Computed values

crystal  space group  functional  calculated band gap [eV]
monoclinic LiGaAs2O7  C2  rSCAN  3.1